Calculated properties

When ordered AlP₀.₅As₀.₅ (P3m1, trigonal) (-1.6% uniaxial strain along [0001]) is calculated with DFT (PBEsol), the calculated smallest valence-to-conduction band gap at the same k-point is 1.762 eV. When Pb2CdCl6 (P3m1) is calculated with DFT-LDA, the bulk modulus B is 24 GPa. We ran DFT (PBEsol) on ordered Cd₀.₅Zn₀.₅S₀.₇₅Se₀.₂₅ (P3m1, trigonal) (+1% biaxial strain in the (0001) plane) and found that its lattice parameter a is 4.022 Å, its c-axis length is 26.19 Å, its ρ_calc is 4.804 g/cm³, its mean nearest-neighbor separation is 2.406 Å, its smallest first-neighbour distance of sulfur is 2.309 Å and its maximum first-shell S–neighbour separation r_max is 2.509 Å. When CsIF₂ (R3̄m, rhombohedral) is calculated with DFT (PBEsol), the direction-averaged hole mass m_h (harmonic mean) is 1.824 m0. We ran CHGNet 0.3.0 (machine-learned potential) on KRu2S6 (Fd-3m) (at 8 GPa) and found that its average volume per atom is 20.1 Å3/atom. We ran DFT (PBE) on Cd3S2Se (P3m1) and found that its bulk modulus B is 50 GPa. We ran r2SCAN meta-GGA on ordered SrHf₀.₅Ti₀.₅O₃ (Pmm2, orthorhombic) and found that its lattice parameter a is 4.026 Å, its b-axis lattice constant is 7.971 Å, its c-axis length is 4.058 Å, its ρ_calc is 6.345 g/cm³ and its mean nearest-neighbor separation is 2.103 Å. We ran DFT (PBEsol) on a nanosheet of ZrPI (+2% biaxial strain in its plane) (remark: doubtful) and found that its EA is 4.79 eV.